r²SCAN with semicore states predicts that an O atom (bonded to 2 In and 1 Ga at 1.81 to 2.12 Å) in InGaZnO4 with an amorphous structure (defect-free quenched configuration #3) (remark: such values missed their lab check; a learned potential made the glass) has a quadrupole coupling C_Q of ¹⁷O of 5.42 MHz.